Relaxed structures from a DFT study of P on Al's site in AlN (P63mc)

They can include metastable forms, forms that only their symmetry keeps from distorting, and reference structures, such as a clean host or a free molecule. Many lattices were held, and may come from another functional. Learned potentials proposed many of the starting structures, and made any amorphous part.

A supercell with the defect (35 Al, 36 N and 1 P atoms, charge +2), relaxed in r2SCAN:
72
Lattice="-7.7678 -2.6908 -4.9789 7.7678 2.6908 -4.9789 4.6607 -8.0725 4.9789" pbc="T T T"
N -1.546 -0.904 -8.06
N 1.57 -0.903 -8.047
Al 0.012 -1.792 -7.46
N -1.557 -4.48 -5.598
N 1.567 -4.46 -5.566
N 4.653 -4.493 -5.575
N -3.101 -1.805 -5.599
N 0.037 -1.792 -5.562
N 3.275 -1.698 -5.516
N 4.662 0.704 -5.516
Al 1.557 -6.276 -4.976
Al 4.652 -6.295 -4.98
Al -3.103 -3.588 -4.998
Al 0.003 -3.586 -4.976
Al 3.129 -3.619 -4.959
Al -1.545 -0.898 -4.983
Al 1.546 -0.856 -4.961
P 4.661 -0.897 -4.968
Al 6.254 1.787 -4.96
N 4.661 -0.897 -3.271
N -4.662 -6.262 -3.07
N -1.558 -6.265 -3.07
N 1.554 -6.278 -3.079
N 4.659 -6.282 -3.082
N 7.782 -6.285 -3.07
N -3.106 -3.588 -3.111
N -0.015 -3.593 -3.065
N 3.106 -3.587 -3.081
N 6.209 -3.591 -3.081
N -1.562 -0.909 -3.07
N 1.558 -0.893 -3.084
N 7.763 -0.893 -3.083
Al -3.111 -7.182 -2.498
Al -0.001 -7.163 -2.49
Al 3.106 -7.17 -2.485
Al 6.212 -7.172 -2.497
Al -4.638 -4.474 -2.535
Al -1.575 -4.475 -2.535
Al 1.545 -4.492 -2.488
Al 4.657 -4.497 -2.478
Al 7.777 -4.488 -2.49
Al -3.106 -1.817 -2.537
Al -0.001 -1.793 -2.493
Al 3.073 -1.815 -2.503
Al 6.251 -1.817 -2.503
Al 9.326 -1.792 -2.49
Al 4.663 0.94 -2.503
N -1.551 -9.864 -0.583
N -0.02 -7.15 -0.588
N 3.1 -7.18 -0.586
N 6.215 -7.172 -0.596
N 1.522 -4.479 -0.587
N 4.654 -4.486 -0.583
N 7.779 -4.504 -0.588
N 10.856 -4.516 -0.591
N 0.008 -1.79 -0.593
N 3.122 -1.787 -0.621
N -1.721 -4.39 -0.536
Al 0 -8.963 -0.006
Al -1.583 -6.314 0.019
Al 1.55 -6.276 0.007
Al 4.649 -6.279 0.003
Al 7.73 -6.28 0.018
Al 0.012 -3.552 0.018
Al 3.101 -3.587 -0.005
Al 6.211 -3.593 -0.005
Al 1.568 -0.889 -0.003
N 1.552 -6.272 1.905
N 4.658 -6.283 1.903
N 7.768 -6.278 1.898
Al 3.101 -7.178 2.485
Al 6.207 -7.169 2.501

A supercell with the defect (35 Al, 36 N and 1 P atoms, charge +2), relaxed in HSE06:
72
Lattice="-7.7678 -2.6908 -4.9789 7.7678 2.6908 -4.9789 4.6607 -8.0725 4.9789" pbc="T T T"
N -1.546 -0.904 -8.06
N 1.571 -0.903 -8.046
Al 0.013 -1.792 -7.46
N -1.557 -4.48 -5.599
N 1.567 -4.459 -5.566
N 4.653 -4.493 -5.575
N -3.101 -1.805 -5.6
N 0.037 -1.792 -5.561
N 3.278 -1.696 -5.514
N 4.662 0.7 -5.514
Al 1.556 -6.276 -4.976
Al 4.652 -6.296 -4.98
Al -3.103 -3.588 -4.998
Al 0.003 -3.586 -4.976
Al 3.13 -3.618 -4.959
Al -1.545 -0.898 -4.984
Al 1.547 -0.856 -4.961
P 4.661 -0.897 -4.968
Al 6.254 1.787 -4.96
N 4.661 -0.897 -3.275
N -4.662 -6.261 -3.069
N -1.558 -6.265 -3.069
N 1.554 -6.277 -3.079
N 4.659 -6.282 -3.082
N 7.783 -6.285 -3.07
N -3.106 -3.588 -3.111
N -0.015 -3.593 -3.064
N 3.106 -3.587 -3.081
N 6.209 -3.591 -3.08
N -1.563 -0.91 -3.07
N 1.558 -0.893 -3.084
N 7.763 -0.893 -3.083
Al -3.111 -7.182 -2.499
Al -0.001 -7.163 -2.491
Al 3.106 -7.17 -2.486
Al 6.212 -7.172 -2.498
Al -4.637 -4.473 -2.534
Al -1.576 -4.475 -2.534
Al 1.545 -4.492 -2.488
Al 4.657 -4.497 -2.478
Al 7.777 -4.488 -2.491
Al -3.106 -1.818 -2.537
Al -0.001 -1.793 -2.493
Al 3.073 -1.815 -2.504
Al 6.251 -1.817 -2.504
Al 9.326 -1.792 -2.49
Al 4.663 0.94 -2.504
N -1.551 -9.864 -0.583
N 3.1 -7.18 -0.586
N 6.214 -7.172 -0.596
N -0.02 -7.15 -0.588
N 1.522 -4.479 -0.587
N 4.653 -4.485 -0.583
N 7.779 -4.505 -0.587
N 10.856 -4.517 -0.59
N 0.008 -1.79 -0.593
N 3.122 -1.787 -0.622
N -1.724 -4.388 -0.534
Al 0.001 -8.963 -0.006
Al -1.584 -6.314 0.019
Al 1.55 -6.276 0.007
Al 4.648 -6.279 0.003
Al 7.73 -6.281 0.018
Al 0.012 -3.551 0.018
Al 3.101 -3.586 -0.005
Al 6.211 -3.593 -0.005
Al 1.569 -0.889 -0.003
N 1.552 -6.272 1.905
N 4.658 -6.283 1.903
N 7.768 -6.278 1.898
Al 3.1 -7.178 2.485
Al 6.207 -7.169 2.501

A supercell with the defect (35 Al, 36 N and 1 P atoms, charge +2), relaxed in PBEsol:
72
Lattice="-7.7678 -2.6908 -4.9789 7.7678 2.6908 -4.9789 4.6607 -8.0725 4.9789" pbc="T T T"
N -1.547 -0.905 -8.059
N 1.569 -0.904 -8.045
Al 0.011 -1.793 -7.46
N -1.558 -4.48 -5.596
N 1.566 -4.458 -5.566
N 4.653 -4.493 -5.577
N -3.101 -1.805 -5.597
N 0.037 -1.793 -5.561
N 3.274 -1.699 -5.515
N 4.662 0.705 -5.516
Al 1.557 -6.274 -4.977
Al 4.651 -6.295 -4.982
Al -3.103 -3.588 -4.993
Al 0.001 -3.587 -4.975
Al 3.128 -3.616 -4.961
Al -1.544 -0.899 -4.983
Al 1.548 -0.858 -4.963
P 4.661 -0.897 -4.968
Al 6.251 1.787 -4.962
N 4.661 -0.897 -3.269
N -4.663 -6.262 -3.069
N -1.557 -6.266 -3.069
N 1.555 -6.277 -3.08
N 4.658 -6.282 -3.083
N 7.782 -6.284 -3.07
N -3.106 -3.588 -3.106
N -0.014 -3.593 -3.063
N 3.107 -3.587 -3.08
N 6.208 -3.591 -3.08
N -1.562 -0.909 -3.069
N 1.56 -0.893 -3.084
N 7.762 -0.893 -3.083
Al -3.111 -7.183 -2.501
Al 0 -7.164 -2.492
Al 3.106 -7.171 -2.487
Al 6.212 -7.171 -2.5
Al -4.639 -4.474 -2.531
Al -1.574 -4.476 -2.531
Al 1.546 -4.492 -2.489
Al 4.656 -4.497 -2.479
Al 7.775 -4.487 -2.492
Al -3.106 -1.816 -2.535
Al 0.001 -1.792 -2.494
Al 3.076 -1.813 -2.502
Al 6.248 -1.816 -2.502
Al 9.324 -1.792 -2.491
Al 4.663 0.937 -2.502
N -1.551 -9.864 -0.582
N 3.1 -7.181 -0.586
N 6.216 -7.172 -0.599
N -0.019 -7.15 -0.588
N 1.522 -4.48 -0.587
N 4.653 -4.486 -0.582
N 7.78 -4.503 -0.588
N 10.855 -4.516 -0.592
N 0.008 -1.79 -0.594
N 3.123 -1.787 -0.619
N -1.72 -4.391 -0.536
Al 0.001 -8.962 -0.006
Al -1.583 -6.312 0.016
Al 1.551 -6.276 0.006
Al 4.65 -6.28 0.001
Al 7.733 -6.28 0.016
Al 0.01 -3.553 0.016
Al 3.101 -3.586 -0.004
Al 6.212 -3.593 -0.004
Al 1.568 -0.89 -0.002
N 1.552 -6.272 1.905
N 4.659 -6.284 1.902
N 7.768 -6.279 1.898
Al 3.101 -7.178 2.483
Al 6.208 -7.169 2.501

A supercell with the defect (35 Al, 36 N and 1 P atoms, charge +2), relaxed in RPBE:
72
Lattice="-7.7678 -2.6908 -4.9789 7.7678 2.6908 -4.9789 4.6607 -8.0725 4.9789" pbc="T T T"
N -1.546 -0.904 -8.059
N 1.569 -0.903 -8.045
Al 0.011 -1.793 -7.46
N -1.558 -4.48 -5.596
N 1.566 -4.458 -5.566
N 4.653 -4.493 -5.577
N -3.101 -1.805 -5.596
N 0.036 -1.793 -5.561
N 3.27 -1.701 -5.517
N 4.662 0.71 -5.517
Al 1.557 -6.274 -4.977
Al 4.651 -6.295 -4.982
Al -3.103 -3.589 -4.994
Al 0.001 -3.587 -4.975
Al 3.128 -3.617 -4.961
Al -1.544 -0.899 -4.983
Al 1.547 -0.858 -4.963
P 4.661 -0.897 -4.968
Al 6.252 1.788 -4.962
N 4.661 -0.897 -3.264
N -4.663 -6.263 -3.069
N -1.557 -6.266 -3.069
N 1.555 -6.277 -3.08
N 4.659 -6.282 -3.083
N 7.782 -6.284 -3.07
N -3.106 -3.588 -3.107
N -0.014 -3.593 -3.063
N 3.107 -3.587 -3.08
N 6.208 -3.591 -3.08
N -1.562 -0.908 -3.069
N 1.559 -0.893 -3.083
N 7.762 -0.893 -3.083
Al -3.111 -7.183 -2.501
Al 0 -7.164 -2.492
Al 3.106 -7.171 -2.487
Al 6.212 -7.171 -2.5
Al -4.64 -4.475 -2.533
Al -1.574 -4.476 -2.533
Al 1.546 -4.492 -2.489
Al 4.656 -4.497 -2.479
Al 7.776 -4.487 -2.492
Al -3.106 -1.815 -2.536
Al 0 -1.792 -2.494
Al 3.075 -1.814 -2.501
Al 6.248 -1.817 -2.501
Al 9.324 -1.792 -2.491
Al 4.663 0.938 -2.501
N -1.551 -9.864 -0.582
N 3.1 -7.181 -0.586
N 6.216 -7.171 -0.598
N -0.019 -7.15 -0.588
N 1.523 -4.48 -0.587
N 4.653 -4.486 -0.582
N 7.78 -4.503 -0.588
N 10.855 -4.516 -0.592
N 0.008 -1.79 -0.594
N 3.122 -1.787 -0.619
N -1.716 -4.394 -0.537
Al 0.001 -8.962 -0.006
Al -1.583 -6.313 0.016
Al 1.551 -6.277 0.006
Al 4.65 -6.28 0.001
Al 7.733 -6.279 0.016
Al 0.011 -3.554 0.016
Al 3.1 -3.587 -0.005
Al 6.212 -3.593 -0.005
Al 1.568 -0.89 -0.002
N 1.552 -6.272 1.905
N 4.659 -6.284 1.902
N 7.768 -6.279 1.899
Al 3.101 -7.178 2.483
Al 6.208 -7.169 2.501
